α-cristobalite SiO2(101) with 4.9 single silanols per nm², band of the bend of OH bonded to Si (mixed with the Si-O stretch of OH bonded to Si; motion of the slab's own bonds; 3 modes per cell) at the reacting site after the step O-SiMe3* + HfCl4 → O-HfCl3* + SiMe3Cl (earlier: SiMe3(NMe2) binds at O-H and loses NMe2 as HNMe2), 1.6 nm² cell by rev-vdW-DF2 (remark: not checked against measurements; the product may have lower forms; less sure, as it couples to atoms that were held) -> surface-normal component of the infrared intensity per cell 150 km/mol
wurtzite AlN (space group P63mc), Ga on Al's site next to Si on Al's site, charge -1, atom: Si with 4 N at 1.68 to 1.80 Å, part of the defect by HSE06 ΔSCF on r2SCAN geometries (remark: such values missed their lab check; the frozen core may make Si's shifts 10 to 20% too large) -> Si 2p core-level binding energy shift relative to substitutional Si on the Al site in charge state +1 -1.36 eV
Si3H8* + F* → SiH3SiH2SiH2* + HF* at the Si-terminated (10-12) facet of TaSi2 with 15.7 F per nm² already preadsorbed, slab cell with a surface area of 1.53 nm² by rev-vdW-DF2 (remark: this method missed its lab check on clean surfaces' barriers; the surface itself rearranges; the layer rearranges into a lower form than its reference; an adsorbed state may be short-lived; it may split as it lands; the layer rearranges into a higher form than its reference, and a lower one may exist; the layer has a lower arrangement that the search missed; the barrier may be far too high, as the path may not begin at the reactant's lowest pose; the search may have missed a lower arrangement of the layer; may include a further rebuilding of the surface) -> activation energy relative to the separately adsorbed reactants 3.45 eV
SiC (space group P6_3mc), O_C at the C core of the Frank partial bounding an intrinsic stacking fault, 4H polytype, b = 1/4[0001], line direction ⟨11-20⟩, fault plane (0001), lowest-energy core found, one defect every 12.3 Å along the line by r²SCAN (remark: not checked against measurements) -> ε(+1/0) − E_VBM,bulk at the core 1.22 eV, (+2/+1) transition level above the bulk valence band maximum for the defect in bulk material 1.70 eV, (+1/0) transition level above the bulk valence band maximum for the defect in bulk material 1.97 eV
amorphous In-Ga-Zn oxide (In:Ga:Zn = 3:2:1), Ga atom (bonded to 4 O; 3.25 Å from the defect) at an O vacancy (charge +2; the missing O was bonded to 1 In, 2 Ga and 1 Zn; nearest metals In at 2.3 Å, Zn at 2.4 Å, Ga at 2.6 Å, Ga at 2.7 Å and Ga at 3.1 Å) by LAK on r2SCAN geometries (remark: such values missed their lab check; a learned potential made the glass; the sign means little, as η is near 1) -> ⁷¹Ga quadrupole coupling constant (C_Q) -18.9 MHz
amorphous In-Ga-Zn oxide (In:Ga:Zn = 2:3:1), In atom (bonded to 6 O; 3.54 Å from the defect) at interstitial H (charge -1; as H on metal; nearest metals Ga at 1.7 Å, Zn at 1.8 Å, Ga at 2.7 Å, Ga at 3.1 Å and In at 3.2 Å) by r²SCAN (remark: such values missed their lab check, which had only other elements; a learned potential made the glass; usually not the lowest form at this charge) -> ¹¹⁵In nuclear quadrupole coupling constant (C_Q) -235 MHz, quadrupole asymmetry parameter η 0.17
the gas-phase ion-pair formation e⁻ + B(CH2tBu)Cl2 → BCl2⁻ + CH2tBu⁺ (rearranged) + e⁻ by CCSD(T)//ωB97X-D3(BJ) (remark: not checked against measurements) -> thermochemical threshold at 0 K 9.57 eV
a-InGaZnO4 (cooling rate 3 K/ps), O atom (of a hydroxyl; neighbours Zn at 1.90 Å (which has 4 O), Zn at 1.95 Å (4 O), Zn at 2.03 Å (5 O); H at 1.032 Å; 1.03 Å from the defect) at interstitial H (charge +1; as a hydroxyl; nearest metals Zn at 2.3 Å, Zn at 2.4 Å, Zn at 2.5 Å, Ga at 2.6 Å and In at 2.9 Å), broadening = 1 eV, energy calibrated to expt. ZnO peak by r2SCAN with a full core hole (remark: not checked against measurements; a learned potential made the glass; includes a lasting rearrangement of the glass) -> absolute height of the 1st of 4 peaks in the oxygen K-edge absorption spectrum 1.18 Mb, O K-edge XANES peak height (absolute cross section, 2nd of 4 peaks) 1.20 Mb, maximum cross-section of the 3rd of 4 peaks in the O K-edge absorption spectrum 1.18 Mb, O K-edge XAS peak cross-section (peak 4 of 4) 0.40 Mb
polar orthorhombic (Pca21) HfO2 with Sc on 6.25% of the cation sites and V on 6.25% of the cation sites, stress-free, one quasi-random Hf28Sc2V2O64 cell, uniform polarization reversal with oxygen crossing the cation planes, through Pbcm by r2SCAN+rVV10 (remark: not checked against measurements) -> barrier height for polarization switching 133.2 meV per formula unit, energy difference between the reversed and initial states at fixed dopant positions 2.3 meV per formula unit, P_s = ΔP/2 along the c axis 78.2 μC/cm²
reaction Ru(hfac)2(CO)2* → Ru(hfac)(CO)2* + hfac* on Ru(0001) precovered with 0.6 hfac per nm², 1.59 nm² cell, hfac: hexafluoroacetylacetonate by r2SCAN+rVV10//rev-vdW-DF2 (remark: the same calculation in rev-vdW-DF2 missed its lab check on clean surfaces' barriers; the clean surface was searched harder than the layer; DFT didn't follow the whole path; the clean surface's value is doubtful; it binds differently on the clean surface) -> change in transition-state energy from the clean surface, with both energies relative to the gas 0.00 eV
m-ZrO2, C–N complex (C_O–N_O), q = +3, 3-coordinate O site, point group C1 by r²SCAN -> length of the defect's C-N bond 1.177 Å, net integrated spin magnetization 0 Bohr magnetons
the reaction BHOC(CH3)(CHC(CH3)(O))* → BOC(CH3)(CHC(CH3)(O))* + H* on Mo(111) by optB88-vdW//rev-vdW-DF2 (remark: the same calculation in rev-vdW-DF2 missed its lab check) -> E_a from the adsorbed reactant 0.23 eV
(111)-stacked superlattice of perovskite-structured SrTiO3 and BaZrO3, 2 + 2 cation monolayers per repeat, unstressed cell, P1, pseudocubic axes (a ≤ b ≤ c), single domain, 0 K, clamped (fixed strain) by GGA-PBEsol (remark: the same calculation in r2SCAN+rVV10 missed its lab check; functionals disagree on how polar it is; the cell is polar, so this may be a frozen ferroelectric's response; omits the quantum motion that keeps real SrTiO3 non-polar) -> ⟨ε_s⟩ 296, static permittivity ε_⊥ perpendicular to the layers 119, total (electronic + ionic) dielectric constant along a 252, total (electronic + ionic) dielectric constant along b 323, c-axis static κ 312
ZrB2 (space group P6/mmm), diffusion of interstitial Rh by r²SCAN (remark: not checked against measurements) -> migration energy in the (001) plane 2.95 eV, migration barrier in all three dimensions 3.21 eV, energy of the true interstitial relative to the lowest-energy configuration, in which it occupies a host site 2.47 eV, migration barrier for purely interstitial diffusion, without occupying a host lattice site 0.48 eV
In-Zn-O in the amorphous phase (In:Zn at. ratio 5:1), O atom (bonded to 2 In and 2 Zn; 3.16 Å from the defect) at an O vacancy with one H 3.7 Å away (charge -1; as H on metal; the missing O was bonded to 3 In; the metals nearest to the vacant site are In at 1.9 Å, In at 2.0 Å, In at 2.4 Å, In at 2.7 Å and Zn at 4.0 Å) by HSE06 on r2SCAN geometries (remark: such values missed their lab check; a learned potential made the glass; the structure isn't a minimum in HSE06; it may ionize in a larger cell; metals trap two of the electrons, and in HSE06 such forms are almost never as stable as charge +1) -> ¹⁷O QCC (C_Q) -2.50 MHz
bare rutile TiO2(110), surface Ti atom (bonded to 5 O, and to O of the adsorbate; 1.2 Å below the adsorbate-free surface's top heavy atom; one of 2 alike) beside reacted acetylacetone (enol) (split into C5H7O2 (on Ti) and H (on O)), coverage 0.87 per nm² by HSE06 ΔSCF on r2SCAN+rVV10 geometries (remark: its calibration, in a metal, may not carry over; other products may be lower; less sure, as electrons probably drifted into a level that the hole pulls down; less sure for a transition metal in a compound) -> Ti 2p3/2 binding energy (referenced to the vacuum level of the adsorbate-free surface, calibrated to one measured line) 464.32 eV
Ga2O3 in the amorphous phase, Ga atom (bonded to 4 O at 1.80 to 1.83 Å), defect-free, melt-quenched sample 7 by LAK on r2SCAN geometries (remark: such values missed their lab check; a learned potential made the glass) -> ⁷¹Ga quadrupole coupling constant (C_Q) 13.4 MHz
excess nitrogen atom in a-W36Si14N50, in one cell, at the most stable site, with nearby atoms Si 1.69, Si 1.74, W 2.15, W 2.30 Å away, without zero-point energy by r²SCAN (remark: not checked against measurements; the glass itself settled at a site, which makes this unsure; a learned potential made the glass) -> solution energy per atom at the most stable site relative to N2 gas -1.24 eV
monoclinic HfO2, Ti–N complex (Ti_Hf–N_i), net magnetization 1 μB (q = 0), 0 μB (q = -1) by HISS (remark: one charge is never the lowest (negative U); the host also self-traps holes; such values missed their lab check) -> vertical emission energy for radiative hole capture at charge state -1 1.54 eV, vertical photoionisation energy for hole release from charge state 0 4.78 eV
aqueous conversion of [Fe(C5H11NO2S)(OH)(H2O)4]²⁺ (octahedral, sextet, ligand bound by 1 carboxyl O, protonated at amine N) to [Fe(C5H10NO2S)(H2O)4]²⁺ (pentagonal bipyramidal, sextet, ligand bound by 1 amine N, 1 carboxyl O and 1 thioether S), balanced by liquid water; ligand, in any protonation state: L-methioninate by r2SCAN-D4/SMD//B3LYP-D4 with no outer waters (remark: not checked against measurements) -> standard-state Gibbs free energy change (25 °C) 21.7 kJ/mol
BP (F-43m) with Ge on 6.25% of the P sites (2.7×10²¹ cm⁻³), periodic array of neutral dopants, at the undoped r2SCAN lattice, no spin-orbit coupling by TASK on r2SCAN geometries (remark: not checked against measurements) -> change in VBM energy due to doping, with the host atom cores as reference 0.326 eV, unfolded spectral weight of the valence band maximum 91 %, fraction of the valence band edge state on germanium 7.9 %, change in CBM energy due to doping, with the host atom cores as reference 0.159 eV, spectral weight retained by the conduction band edge 97 %, proportion of the CBM wavefunction residing on Ge 2.4 %
reaction AlH3(N(CH3)3)* → AlH3* + N(CH3)3* on Al-terminated θ-CuAl2(001) precovered with 3.3 (Cp) per nm², slab cell with a surface area of 1.83 nm² by harmonic transition-state theory on RPBE//rev-vdW-DF2 (remark: the barrier may be far too high, as the path may not begin at the reactant's lowest pose; the saddle has no imaginary mode on a rigid slab; the surface itself rearranges; the layer rearranges into a higher form than its reference, and a lower one may exist; the search may have missed a lower arrangement of the layer; any barrier to entering the layer is left out; may be too fast, as any rise to the separated fragments isn't counted) -> log10 of the reactive uptake coefficient at 300 °C, excluding site blocking by the layer -19.8
N vacancy with added H near the SiO2/GaN(1-100) interface, 0.5 Å deep in GaN, measured from interface 1 by HSE (remark: one site in one model; the passivant doesn't stay bonded at the defect; this method missed its lab check) -> isotropic 69Ga hyperfine splitting constant of the atom bearing the most spin density, in the -1 charge state 1598.5 MHz
wurtzite ZnO with Na on 16.7% of the cation sites and B on 16.7% of the cation sites, stress-free, one quasi-random Zn32Na8B8O48 cell, single domain by HSE (remark: not checked against measurements) -> elastic stiffness C11 129 GPa, elastic stiffness C12 63 GPa, elastic stiffness C13 50 GPa, elastic stiffness C33 125 GPa, elastic stiffness C44 32 GPa
wurtzite GaN, Ca–S complex (Ca_Ga–S_N), charge 0, C3v symmetry, atom: the defect's S, with 3 Ga and 1 Ca as neighbours by r²SCAN -> largest eigenvalue of the on-site force-constant matrix (all other atoms held fixed) 17.1 eV/Å², on-site force constant along the intermediate principal axis (all other atoms fixed) 16.9 eV/Å², minimum principal value of the onsite force-constant tensor Φ_ii (all other atoms clamped) 14.8 eV/Å²
lone tin atom on a free-standing one-layer 1H-WSe2 membrane with a small pore of two neighbouring missing Se columns, most stable binding configuration by r2SCAN+rVV10 -> distance of the atom from the monolayer mid-plane 2.32 Å, atoms-in-molecules (AIM) charge on Sn 0.43 e, atomic moment of tin by Hirshfeld analysis 0.00 Bohr magnetons, total spin moment of the cell 0.0 Bohr magnetons, nearest-neighbour Sn–W distance 2.83 Å
single Ta atom adsorbed on the Cu(100) surface at a biaxial tensile strain of 3% by RPBE (remark: not checked against measurements; the adatom is metastable, as it's lower once it enters or rearranges the surface; functionals disagree on its spin) -> E_a for hopping along the fast-diffusion direction 0.694 eV, adatom–surface atom exchange barrier, E_ex 0.140 eV
Ge(001)-(2×1):H, reaction Si3H8(g) + H* → SiH3* + Si2H6(g) (exchange with a surface group; the two bonds swap partners) at a surface Sn atom next to Ge, in-plane supercell area 2.56 nm² by ωB97M-V//r2SCAN+rVV10 (remark: not checked against measurements) -> ΔE_ads before reaction (negative if bound) -0.59 eV, overall reaction energy, from separated reactants to separated products -0.45 eV, pre-desorption reaction energy, from separated reactants to adsorbed products -0.84 eV, energy of desorption of the gaseous product 0.39 eV
SrTiO3 glass, reaction Sr-O + NH3 → Sr-NH2 + H-O of one molecule with one Sr-O bond, single typical site, bond length 2.5 Å, first shell of target Sr: 8 O, of leaving O: 1 Ti and 3 Sr, angles to the bond at O: 94°, 106°, 114° by r2SCAN on r2SCAN+rVV10 geometries (remark: barely checked against measurements; a learned potential made the glass; other bonds change too; probably about 0.2 eV too low, to judge by coupled cluster on molecules; the search is unsure in glasses with a metal) -> ΔE‡ (relative to the separated gas molecule and glass) 1.82 eV, activation energy E_a from the lowest-energy pre-reaction state at the bond 0.78 eV
GaInAs2, recoil event initiated on the arsenic sublattice, CuAu-ordered ZB, first shell 2 Ga and 2 In, 144 atoms per supercell, 0 K, recoil direction roughly 3° from [-1-1-1], 2° off the closest bond, b = 0.1 Å from the In atom 2.6 Å downstream, single run, E_R = 11.9 eV by r2SCAN molecular dynamics -> number of surviving As vacancies 0.00, number of surviving Ga vacancies 0.00, number of surviving In vacancies 1, residual misplaced atom count (interstitial, shifted or anti-site) 1, number of replacement atoms (excluding antisites) 0.00, final PKA displacement 0.4 Å
GeSe2 glass, reaction Ge-Se + H2O → Ge-OH + H-Se of one molecule with one Ge-Se bond, for one 2.41 Å Ge–Se bond chosen for its low-energy transition state, attacked Ge coordinated by 4 Se, leaving Se by 2 Ge, Ge–Se–Ge angle 108° by PBE0-D3(BJ) on r2SCAN+rVV10 geometries (remark: a learned potential made the glass; the highest of 2 saddles) -> calculated zone-center band gap of the transition-state supercell 2.27 eV
zinc-blende ZnSe (space group F-43m), O interstitial defect (O_i) by DD-RSH-CAM (remark: a lower state may be missing; this method missed its lab check on levels) -> zero-phonon line for electron capture in charge state +1 2.63 eV, Franck-Condon shift d_FC for capture of an electron by a center of charge +1 0.70 eV, PL peak position for radiative electron capture by the +1 charge state 1.93 eV, emission FWHM at room temperature for electron capture in charge state +1 0.50 eV